reaction HfCp2Cl2* → HfCp2Cl* + Cl* on Hf/N-terminated HfN(100) by rev-vdW-DF2 (remark: this method puts whole depositions too far uphill) => reaction energy with each species adsorbed separately -1.07 eV
reaction Rh(hfac)(CO)2* → Rh(hfac)(CO)* + CO* on Rh(100), hfac: hexafluoroacetylacetonate by r2SCAN+rVV10//rev-vdW-DF2 (remark: this method puts whole depositions too far uphill) => reaction energy with each species adsorbed separately -0.05 eV
the reaction HCOOH* → COOH* + H* on Ir(111) precovered with 1.9 hfac per nm², 1.61 nm² cell, hfac: hexafluoroacetylacetonate by r2SCAN+rVV10//rev-vdW-DF2 (remark: not checked against measurements) => reaction energy with each species adsorbed separately -0.77 eV
a-Si<sub>3</sub>N<sub>4</sub> with coverages of 4.3 nm⁻² for F and 4.3 nm⁻² for NH, etch step (*N)2(*NH)SiF + F2(g) → (*N)2SiF2···*NHF (F2 adding across the Si-N back bond (to *NH)), reactive Si (initial bond lengths to F, N, N, N of 1.59, 1.69, 1.80, 1.84 Å), 1.16 nm² supercell by HSE06-D3(BJ)//r2SCAN+rVV10 (remark: not checked against measurements; one patch of a glass that a learned potential made; one site of one small amorphous model; the surface is metastable, as it has a lower form) => energy change on forming the product from the separated reactants at the most favourable site identified -2.03 eV
adsorbate-free TiN(100), reaction WCl5 → WCl4* + Cl* (dissociative adsorption), 1.16 nm² slab cell by RPBE//r2SCAN+rVV10 (remark: not checked against measurements) => reaction energy relative to the separated reactants -3.17 eV
the reaction HBr* + O* → OH* + Br* on Mo/Si-terminated tetragonal MoSi2(110) by rev-vdW-DF2 (remark: not checked against measurements) => reaction energy with each species adsorbed separately -0.86 eV
reaction Al(Me-amd)(CH3)2* → Al(Me-amd)(CH3)* + CH3* on Al/Cu-terminated θ-CuAl2(101), Me-amd: N,N'-dimethylacetamidinate by optB88-vdW//rev-vdW-DF2 (remark: this method puts whole depositions too far uphill) => reaction energy with each species adsorbed separately -0.11 eV
the reaction CH3CHCH3* → CH3CCH3* + H* on Ni/Si-terminated NiSi(010) (axes b < a < c) by optB88-vdW//rev-vdW-DF2 (remark: not checked against measurements) => reaction energy with each species adsorbed separately 0.00 eV
*CH<sub>3</sub>N(CH<sub>3</sub>)CH<sub>2</sub>CH<sub>2</sub>NCH<sub>3</sub> → *CH<sub>3</sub>N(CH<sub>3</sub>)CH<sub>2</sub>CHNCH<sub>3</sub> + *H on NiAl(100) (Al-terminated) by optB88-vdW//rev-vdW-DF2 (remark: not checked against measurements) => reaction energy with each species adsorbed separately -0.74 eV
surface reaction CH<sub>3</sub>C(CH<sub>2</sub>)N(a) → CH<sub>3</sub>CN(a) + CH<sub>2</sub>(a) on Si-terminated CoSi<sub>2</sub>(111) with N preadsorbed at 5.4 atoms nm⁻², simulation cell of 1.12 nm² in the surface plane by optB88-vdW//rev-vdW-DF2 (remark: not checked against measurements; the surface itself rearranges; the layer rearranges into a lower form than its reference; the layer has a lower arrangement that the search missed; may include a further rebuilding of the surface; the layer is metastable) => reaction energy with each species adsorbed separately 1.48 eV
H-terminated Ge(111) (one H per surface Ge atom), etch step (*Ge)GeCl3 → *GeCl + GeCl2(g) (GeCl2 leaving; once the site has reacted with 2 HCl), periodic slab with a lateral area of 1.25 nm² by RPBE//r2SCAN+rVV10 (remark: r2SCAN+rVV10 missed its lab check on desorption; may include the relief of strain in an etched pit) => rxn energy (to sep. products) -0.09 eV
the reaction CH2NCH* → CH2NC* + H* on Al/Cu-terminated η2-CuAl(001) (axes b < c < a) by optB88-vdW//rev-vdW-DF2 (remark: not checked against measurements) => reaction energy with each species adsorbed separately 0.75 eV